Task: estimate the transition-state theory on rev-vdW-DF2//r²SCAN+rVV10 result for the reaction SiH3Cl(g) → SiH3* + Cl* (dissociative adsorption) at two neighbouring top atoms (bare Si and bare Si) on otherwise H-terminated Si(111) (1.15 nm² cell) (remark: r2SCAN+rVV10 missed its lab check on barriers).
Answer: log10 of the number of barrier crossings per second per free site from the gas at 1 Torr, 400 °C 3.7, log10 of the number of barrier crossings per second per free site from the gas at 1 Torr, 600 °C 3.4, log10 of the number of barrier crossings per second per free site from the gas at 1 Torr, 800 °C 3.2 and log10 of the number of barrier crossings per second per free site from the gas at 1 Torr, 1000 °C 3.1

Task: estimate the optB88-vdW//r²SCAN+rVV10 result for the reaction O-H* + MoOF4 → O-MoF4(OH)* on methylated amorphous SiO2 with 2.8 Si-CH3/nm² and 1.4 OH/nm² (model of SiOCH) (1.45 nm² cell) (remark: not checked against measurements; one patch of a glass that a learned potential made; the slab may have a lower form).
Answer: ΔE, separated reactants → adsorbed products -0.39 eV

Q: What does DD-PBE0 on HSE06 geometries give for a v_O center in rutile (TiO2) (charge +1, spin 1/2, about Cs symmetry, nucleus: Ti with 6 O at 1.87 to 2.02 Å, 2.82 Å from the atom with the most spin) (remark: the defect's images may have set the spin's place; its structure isn't quite that of the measured centre)?
A: The local spin population from Voronoi analysis is 0.137 electrons.

Q: What does HSE06 on r²SCAN geometries give for an O atom (bonded to 1 Ga and 2 Zn; 3.19 Å from the defect) at an O vacancy holding one H (charge +1; as H on metal; the missing O was bonded to 1 In, 1 Ga and 2 Zn; nearest metals Ga at 1.8 Å, Zn at 1.9 Å, In at 2.4 Å, Zn at 2.6 Å and Ga at 3.6 Å) in amorphous In-Ga-Zn oxide (In:Ga:Zn = 1:3:2) (remark: such values missed their lab check; a learned potential made the glass)?
A: The NQCC C_Q for ¹⁷O is 4.53 MHz.

Task: estimate the B3LYP-D4/C-PCM result for the aqueous-phase hydrolysis of the Si-N linkage by water in the Si(OH)3-NHBH2 cluster representing SiBN (3 further explicit waters, in pure water, associative path) (remark: this method missed its lab check; ωB97M-V's Si-N barriers are far below those from measured etch rates).
Answer: Gibbs free energy increase at 25 °C between the two points that define the ωB97M-V barrier 116.1 kJ mol⁻¹

Q: What does DFT-r2SCAN give for a substitutional Mg_Hf defect in an o-Hf0.5Zr0.5O2 stack with TiN(111) contacts on both sides and 5.6×10¹⁴ cm⁻² of additional O (3.0 Å from the electrode's outer plane at interface 1, at a site bonded to 7 O, 6.3×10¹³ per cm²) (remark: one site in one model)?
A: The number of electrons transferred from the defect to the electrode (Bader) is -0.79, the length of the shortest bond formed by the Mg atom, with O is 2.01 Å and the Bader effective charge of the Mg atom (negative = electrons gained) is 1.77 e.

Task: estimate the r²SCAN+rVV10 result for a freestanding Hf0.5Zr0.5O2 membrane with (-111) faces and 5 cation layers, derived from the monoclinic P21/c polymorph (Hf and Zr in alternate planes, with 4 H2O taken up on each face per 44 Å² cell) (remark: not checked against measurements; some molecules are loosely bound and turn easily; sensitive to the arrangement of H).
Answer: effective coordination number (ECoN) of cation layer 1 from the higher-vacuum-level surface 6.7, effective coordination number (ECoN) of cation layer 2 from the higher-vacuum-level surface 6.8, effective coordination number (ECoN) of cation layer 3 from the higher-vacuum-level surface 6.7, effective coordination number (ECoN) of cation layer 4 from the higher-vacuum-level surface 6.8 and effective coordination number (ECoN) of cation layer 5 from the higher-vacuum-level surface 6.7

Task: estimate the r²SCAN on HSE06 geometries result for N on C's site next to a vacancy of Si in 4H-SiC [P63mc] (4H polytype, charge -2, spin 1/2, on the hexagonal site of C and the quasi-cubic site of Si, about C1 symmetry, nucleus: N with 3 Si at 1.76 to 1.77 Å, part of the defect, 3.49 Å from the atom with the most spin).
Answer: e²Qq/h (¹⁴N) -2.70 MHz and local spin population from Voronoi analysis 0.006 electrons